Task: estimate the PBEsol on r2SCAN geometries result for slip by 1/3[2-1-10] on (0001) in SiC [P63mc] (4H polytype, in the shuffle set, under 2% compressive biaxial strain in the plane) (remark: not checked against measurements).
Answer: γ_us (normal and lateral relaxation) 3518 mJ/m²